HSE06 on r2SCAN geometries run on amorphous In-Ga-Zn oxide (In:Ga:Zn = 4:1:1), O atom (bonded to 4 In; 2.60 Å from the defect) at an O vacancy (charge +2; the missing O was bonded to 4 In; nearest metals In at 2.2 Å, In at 2.5 Å, In at 2.5 Å, In at 2.6 Å and In at 3.1 Å) (remark: such values missed their lab check; a learned potential made the glass) finished: quadrupole coupling C_Q of ¹⁷O = -2.51 MHz